Calculated properties

compound & space group & case & method & remark & result \\
\hline
WMoSi$_3$C$_5$ & R3m, #160 & - & r2SCAN meta-GGA & - & average volume per atom 11 Å3/atom \\
Pt6SiGe3 & C2/m & -0.8% uniaxial strain along [100] & r2SCAN meta-GGA & without LO-TO splitting & highest Γ-point phonon frequency 259 1/cm \\
ScSi$_2$ & Cmcm, #63 & - & r2SCAN+SOC & - & density of electronic states g(E) within roughly 0.2 eV on either side of the Fermi level 0.352 states/eV per atom \\
TlAg2InCl6 & R-3 & - & DFT (PBEsol) & - & average volume per atom 28 Å3/atom \\
ordered W$_{0.5}$Mo$_{0.5}$Pt$_2$ & P4/mmm, #123 & +0.8% [001] uniaxial strain & PBEsol+SOC & - & calculated band-gap energy 0.0 eV \\
SrPdP & I4$_1$md, #109 & - & r2SCAN meta-GGA & - & frequency of the lowest Γ-point optical mode (negative values denote imaginary frequencies) 101.4 1/cm \\
ordered Ta$_{0.5}$Nb$_{0.5}$Sb & Pmm2, #25 & - & r2SCAN meta-GGA & without LO-TO splitting & highest Γ-point phonon frequency 233 1/cm \\
Mg$_4$Zn$_3$CdIn$_4$ & P$\bar{4}$3m, #215 & - & optB88-vdW & - & calculated band-gap energy 0.0 eV \\